DFT results

With AM05, we obtain for Ag1 Br6 Ca1 Li1 Pb1 (space group R3) (remark: doubtful: it includes the strain energy of another functional's geometry) a heat of formation of -1.27 eV per atom.